Simulation summary

| Compound | Case | Theory | Remark | Result | measured |
|---|---|---|---|---|---|
| reaction Ti(CH3CH(CH3)O)(NH)* → Ti(CH3CH(CH3)O)* + NH* on N/Ti-terminated TiN(100) | - | RPBE//rev-vdW-DF2 | - | activation barrier from the adsorbed reactant 2.38 eV | - |
| Cu/Ti(0001) (single adatom, 3% biaxial tensile strain) | - | GGA-PBEsol | not checked against measurements | hopping diffusion barrier in the easiest direction 0.037 eV | - |
| gas-phase dissociative ionization e⁻ + HCOOMe → OCH3⁺ (rearranged) + HCO + 2 e⁻ | parent molecule: methyl formate | r2SCAN-D4//ωB97X-D3(BJ) | - | thermochemical threshold energy at 0 K 11.49 eV | - |
| clean NiAl(110) slab | Si atom (bonded to 2 Cl, and to 2 Ni of the surface) of intact adsorbed SiCl2, coverage 1.08 per nm² | RPBE ΔSCF on r2SCAN+rVV10 geometries | not checked against measurements | core-level Si 2p3/2 binding-energy shift (relative to Si bonded to 2 Cl in gaseous SiCl2, after adding the adsorbate-free surface's work function) -3.95 eV | - |
| O vacancy holding one H in amorphous In-W oxide (In:W = 14:1) | charge +1, with H bonded to In at 1.75 Å, In at 1.97 Å, and 2.23 Å from the nearest O | r2SCAN meta-GGA | a learned potential made the glass; this method's wavenumbers just missed their lab check | highest harmonic wavenumber of H 1829 cm-1; Bader charge of H -0.40 e | - |
| aqueous-phase reaction of NH2O⁻ with Si(OH)3-SiH3 (Si cluster model) that breaks the Si-Si bond | 3 further explicit waters, etchant at 1 mol/L, associative path | ωB97M-V/SMD//B3LYP-D4 | this method missed its lab check | electronic energy of the product complex relative to the separated reactants -181.5 kJ/mol | - |
| aqueous-phase Zn(OH)(H2O)2-OZn(OH)(H2O)2 | before any attack on the bond shown by the dash, its lowest tautomer has a proton moved | B3LYP-D4/C-PCM | - | Zn-O distance (bond to the leaving group) 2.000 Å | - |
| electron-impact fragmentation of CoF(CO) gas into the cation Co(CO)⁺ and the atomic anion F⁻ | - | CCSD(T)//ωB97X-D3(BJ) | not checked against measurements | thermochemical threshold energy at 0 K 9.16 eV | - |
| adsorbate-free Ge(001)-(2×1) | reaction SiH2Cl2(g) → SiHCl2* + H* (dissociative adsorption) at the two atoms of one dimer (bare Ge and bare Ge), 2.56 nm² cell | HSE06-D3(BJ)//r2SCAN+rVV10 | r2SCAN+rVV10 missed its lab check on barriers | activation barrier (from the adsorbed state) 0.58 eV; transition-state energy (relative to the separated reactants) -0.01 eV; reverse barrier 1.80 eV; overall barrier (largest rise from any state to a later one) 0.58 eV | - |
| silicon-I | substitutional iridium impurity (IrSi) | DD-RSH-CAM | spin-orbit coupling matters here, and is left out; less sure for a partly filled d or f shell | transition level above valence band (+1/0) 0.56 eV; transition level below conduction band (+1/0) 0.52 eV | Si (Fd-3m): defect level below the conduction band 0.62 eV (for Ir, donor, substitutional, DLTS) |
| I/Al(111) with 7.3 I atoms nm⁻² adsorbed on the originally clean surface | reaction HI(g) → I(surface) + 1/2 H2(g), 0.83 nm² cell | rev-vdW-DF2//r2SCAN+rVV10 | r2SCAN+rVV10 missed its lab check; a rebuilt layer, which a real surface needn't reach | mean reaction energy (from zero up to this coverage) -1.31 eV | - |
| gaseous SnF(OH)3⁻ | doublet, anion of: fluorotrihydroxotin | ωB97X-D3(BJ) | - | lowest Hirshfeld spin population on one hydroxo ligand 0.04; highest Hirshfeld spin population on one hydroxo ligand 0.16 | - |